rhombohedral ZnSnF6 (11-20)/tetragonal MgF2 (100) interface
functional: r2SCAN+rVV10 with HSE06 band edges
valence offset (film less substrate): 0.237 eV
conduction offset (film less substrate): -3.07 eV

Fm-3m Pt(111) on Fddd TiGe2(001), fit 3
functional: r2SCAN+rVV10
work of separation: 4.78 J/m²
shortest distance across: 2.51 Å
contact potential: 1.84 eV

fcc Pt (100) grown on cubic MgRh2O4 (100)
functional: r2SCAN+rVV10
remark: this method failed a lab check: work of separation
work of separation: 2.24 J/m²

I-42m Cu2ZnGeSe4(101) on Fm-3m Li2O(111)
functional: r2SCAN+rVV10 with HSE06 band edges
valence offset (film less substrate): 0.684 eV
conduction offset (film less substrate): -5.19 eV